{"compound": "SiH* + * → H* + Si* on Mo(321), with * a surface site", "method": "r2SCAN+rVV10//rev-vdW-DF2", "remark": "not checked against measurements", "energy change of the surface reaction, each species adsorbed on its own [eV]": -0.74}
{"compound": "hydroxylated anatase TiO2(001), with 4.7 terminal OH per nm²", "system": "etch step *Ti + *OH + HF(g) + H2O(g) → *Ti-F + H2O(g) + H2O(g) (HF turning OH into H2O, with H2O as the proton's relay), 1.28 nm² cell", "method": "HSE06-D3(BJ)//r2SCAN+rVV10", "remark": "not checked against measurements", "total co-adsorption energy of the two molecules in the initial state, negative for binding [eV]": -1.46}